Calculated properties

1. amorphous InGaZnO4 of low density (5.24 g/cm³), O atom (bonded to 2 In, 1 Ga and 1 Zn; 2.63 Å from the defect) at an O vacancy holding one H (charge +1; as H on metal; the missing O was bonded to 2 In and 2 Zn; nearest metals In at 2.0 Å, Zn at 2.2 Å, In at 2.2 Å, Zn at 2.3 Å and Ga at 3.4 Å): r²SCAN (remark: not checked against measurements; a learned potential made the glass; without the cell's charged background, about 0.2 eV higher per unit of positive charge; with the core hole its sign may differ) initial-state chemical shift of the O 1s binding energy from its mean in the defect-free film 0.23 eV, initial-state oxygen 1s core-electron binding energy minus that of the same atom without the defect 0.36 eV
2. amorphous In-Ga-Zn-O (In:Ga:Zn = 1:4:1), O atom (bonded to 3 Ga; 2.84 Å from the defect) at interstitial H (charge +1; as a hydroxyl; nearest metals Ga at 2.4 Å, Ga at 2.5 Å, Ga at 2.6 Å, Ga at 2.6 Å and In at 2.7 Å): r²SCAN (remark: not checked against measurements; a learned potential made the glass; without the cell's charged background, about 0.2 eV higher per unit of positive charge; with the core hole its sign may differ) initial-state chemical shift of the O 1s binding energy from its mean in the defect-free film 0.32 eV, initial-state oxygen 1s core-electron binding energy minus that of the same atom without the defect 0.10 eV